Within r2SCAN+rVV10//rev-vdW-DF2, the dissociation of adsorbed SiH2 into adsorbed SiH and H on Ru(10-11) (remark: the same calculation in rev-vdW-DF2 missed its lab check) is found to have an activation barrier relative to the adsorbed reactant of 0.06 eV.
The reaction O-Si(OEt)3* + H2O → O-Si(OH)(OEt)2* + EtOH (co-reactant's ligand exchange; following O-H* + Si(OEt)4 → O-Si(OEt)3* + EtOH; the grafted Si is bonded to one O of the surface) on α-cristobalite SiO2(101) terminated by 4.9 non-geminal single silanol groups per nm² (1.63 nm² cell) was studied in RPBE//r2SCAN+rVV10 (remark: r2SCAN+rVV10 missed its lab check on barriers; a higher saddle may lie on the way; the saddle covers only part of the step), where its activation barrier relative to the adsorbed state equals 1.65 eV, its ΔE‡ measured from the infinitely separated reactants equals 1.27 eV and its Eb,rev referenced to the adsorbed products equals 0.93 eV.
the reaction Co(tmeda)Cl2(g) + 6 SiHCl3(g) → CoSi(s) + tmeda(g) + 5 SiCl4(g) + 3 H2(g) (tmeda: tetramethylethylenediamine) was studied in ωB97M-V with measured sublimation enthalpies and rev-vdW-DF2's formation energy of the solid (remark: this method missed its lab check), where its ΔrH(298 K) equals -1.42 eV.
Within r2SCAN, a Ga atom (bonded to 4 O; 3.32 Å from the defect) at interstitial H (charge -1; as H on metal; nearest metals Zn at 1.7 Å, In at 2.2 Å, In at 2.2 Å, Ga at 2.9 Å and In at 3.3 Å) in a-InGaZnO4 at a low density of 4.75 g/cm³ (remark: such values missed their lab check; a learned potential made the glass; usually not the lowest form at this charge; includes a lasting rearrangement of the glass) is found to have a ⁷¹Ga quadrupolar coupling constant C_Q of 8.6 MHz and a ηQ of 0.83.
Within PBEsol, W at the Σ13(510)[001] symmetric tilt GB in bcc Mo (1.32 solute atoms per nm²) (remark: the same calculation in r2SCAN missed its lab check; the solute's site lies off the boundary plane) is found to have a segregation energy at the most stable site, relative to the most stable site in bulk Mo (negative = bound) of 0.03 eV.
Within ωB97M-V/SMD//B3LYP-D4 with no outer waters, [Sc(OH)(H2O)5]²⁺(aq) (octahedral, singlet) is found to have a highest occupied orbital eigenvalue εH of -11.466 eV, an E_LUMO (possibly a diffuse state) of 0.328 eV, an implicit-solvent free energy of solvation of -924.5 kJ mol⁻¹ and a μ about the COM of 8.28 D.
H_Sb in GaSb (charge -2, H relaxed off the site, like an interstitial beside a vacancy, no free-carrier scattering, 1e20 defects/cm³) was studied in PBEsol (partly with r2SCAN force constants) + T-matrix and Boltzmann transport (remark: the same calculation in r2SCAN missed its lab check on dopants that give free carriers; the defect's scattering is probably a little low; from a small supercell, whose images affect the defect strongly; the host's gap nearly or wholly closes in this functional; rough, as an atom is too loosely held to be harmonic), where its average rate of phonon scattering by defects at 0.5 THz from bond-stiffness changes alone equals 120 ns⁻¹, its average rate of phonon scattering by defects at 1 THz from bond-stiffness changes alone equals 65 ns⁻¹, its average rate of phonon scattering by defects at 1.5 THz from bond-stiffness changes alone equals 100 ns⁻¹, its average rate of phonon scattering by defects at 2 THz from bond-stiffness changes alone equals 97 ns⁻¹ and its average rate of phonon scattering by defects at 3 THz from bond-stiffness changes alone equals 110 ns⁻¹.
HfO2 in the polar orthorhombic Pca2_1 phase ((101) film at -2% biaxial strain) was studied in r2SCAN+rVV10, where its mass per unit volume equals 10.803 g/cm3 and its effective polar optical phonon frequency equals 325 1/cm.
C2H2 on the Si(100)-(2×1):H surface, one H on every dimer atom (coverage 0.85 per nm², intact) was studied in HSE06-D3//r2SCAN+rVV10 (remark: not checked against measurements; at best metastable, as a reacted form is lower in r2SCAN+rVV10), where its adsorbate binding energy Eb (more negative = stronger binding) equals -0.19 eV.
Within r2SCAN, O vacancy decorated with 2 H atoms near the amorphous SiO2/amorphous InGaZnO4 interface (0.8 Å into the amorphous InGaZnO4 from interface 1) (remark: one site in one model; a lower structure may be missing; the passivant doesn't stay bonded at the defect; not checked against measurements) is found to have a binding energy of 2 H relative to free atoms (positive = bound), in charge state +2 before and after of 6.13 eV.
An ordered monolayer of the amine C12H27N (R-NH2 → RNH2*, R = dodecyl) on (0001) face of bare cobalt (5.44 molecules per nm², 2 per cell) was studied in r2SCAN+rVV10 on rev-vdW-DF2 geometries (remark: not checked against measurements; uncertain by about 0.2 μB), where its Δμ_spin of the ferromagnetic slab (coated − uncoated) equals 0.0 μB per molecule.
The reaction F* + H* → HF(g) (recombinative desorption) at two bonded surface atoms (Ge-F and Ge-H) on H/Si(110) surface, H-covered everywhere but the reaction site (1.25 nm² cell) was studied in HSE06-D3(BJ)//r2SCAN+rVV10 (remark: not checked against measurements), where its E_rxn to fully separated products equals 1.73 eV, its surface reaction energy excluding product desorption equals 1.52 eV and its desorption energy of the volatile product equals 0.21 eV.